First-principles data

With r2SCAN+rVV10, we obtain for Ga2TaSe5 [P63/mmc] a density of 6.68 g/cm³, an energy above competing phases of 137 meV/atom, a cohesive energy of 4.14 eV/atom and a states at Fermi level of 0.28 per eV per atom. With r2SCAN+rVV10, we obtain for Al4Fe2Zn3Te12 [P1] a magnetic moment of 0.00 μB per atom. Calculations on MgRu2Sb [Fm-3m] with r2SCAN+rVV10 yield a formation energy of -0.24 eV per atom. With r2SCAN+U, we obtain for Ni4CuO5 [I4/m] a formation energy of -1.10 eV per atom. With r2SCAN+rVV10, we obtain for Sb4S3 [R-3m] a density of 5.24 g/cm³, an energy above competing phases of 76 meV/atom, a cohesive energy of 3.07 eV/atom and a states at Fermi level of 0.03 per eV per atom. With HSE, we obtain for La2Si2O7 (lanthanum pyrosilicate) [Pnma] a computed band gap of 6.80 eV. With r²SCAN, we obtain for a Fe4Nb2Hf2Ge3Si4(100) slab [I4/mmm] a surface energy of 1.80 J/m². Calculations on AuSiNS [P21] with r2SCAN+rVV10 yield a magnetic moment of 0.00 μB per atom. With r²SCAN, we obtain for Zn2MgO3 [Cc] a magnetic moment of 0.00 μB per atom. Calculations on SeO2 [P42/mbc] with r2SCAN+rVV10 yield a bulk modulus of 31 GPa. Calculations on NiCoMoS4 [I-42d] with r2SCAN+rVV10 (remark: the magnetic order is undecided) yield a largest atomic moment of 0.90 μB, a magnetisation of 0.05 T, a size of the spin polarisation at Fermi level of 22 % and a lead of parallel spins over the best other order of 5 meV per magnetic atom. With r²SCAN, we obtain for V3MgO9 [C2/c] (remark: the magnetic order is undecided) a magnetic moment of 0.08 μB per atom. Calculations on LuMgN5O15 [P1] with derived from DFT (r2SCAN) yield a band gap of the r2SCAN run from which G0W0 starts of 4.19 eV. With the RPA on a reaction (on r2SCAN's orbitals), we obtain for HgAs2S4 [C2] (reaction: uptake_O2) an energy given off on taking up O2 by the RPA of 4.04 eV per molecule. Calculations on SnHfYN3 [P4/nmm] with r2SCAN+rVV10 yield a formation energy of -1.19 eV per atom. Calculations on orthorhombic MnP [Pnma] with r2SCAN+rVV10 yield a magnetic moment of 0.00 μB per atom. Experimentally, MnP (Pnma) has a saturation moment per atom of 0.6 μB (B31, 2S per Mn from saturation magnetization). With r²SCAN, we obtain for a Mg19SbCN9S2(10-11) slab [P63/mmc] (remark: may be polar) a surface energy of 1.40 J/m². Calculations on GaWMn2 [Fm-3m] with r²SCAN yield a magnetic moment of 1.32 μB per atom. Calculations on CoInSn2 [Cm] with r²SCAN yield a formation energy of 0.04 eV per atom. With r2SCAN+rVV10, we obtain for Al2Co2S5 [I-4] a volume of 17.4 Å³ per atom. With r²SCAN, we obtain for a Fe4WNb(20-21) slab [P63mc] a surface energy of 2.83 J/m². Calculations on Os8ReMo [Amm2] with r²SCAN yield a density of 21.06 g/cm³, an energy above competing phases of 31 meV/atom, a cohesive energy of 7.85 eV/atom and a states at Fermi level of 0.64 per eV per atom. Calculations on Ga2ScN3 [P3m1] with r²SCAN (remark: the magnetic order is undecided) yield a largest atomic moment of 0.24 μB, a magnetisation of 0.01 T, a size of the spin polarisation at Fermi level of 51 % and a lead of parallel spins over the best other order of 0.0 meV per magnetic atom. With r2SCAN+rVV10, we obtain for Al2WAs4 [P1] a formation energy of -0.28 eV per atom.